HSE06 predicts that the zinc-lanthanum pair (Zn_Al–La_Al) in alpha-Al2O3 (charge 0, spin 1/2, about C1 symmetry, nucleus: Al with 6 O at 1.80 to 1.98 Å, 1.97 Å from the atom with the most spin) (remark: the sign means little, as η is near 1) has a ²⁷Al quadrupolar coupling constant of 4.12 MHz and an asymmetry of the EFG tensor of 0.94.

DD-PBE0 on HSE06 geometries predicts that the vacancy-scandium pair (V_N–Sc_Al) in AlN (charge -1, spin 1, about Cs symmetry, nucleus: Al with 4 N at 1.89 to 1.90 Å, 4.84 Å from the atom with the most spin) has a ²⁷Al quadrupolar coupling constant of 1.75 MHz and an atomic spin population (Voronoi partitioning) of 0.009 electrons.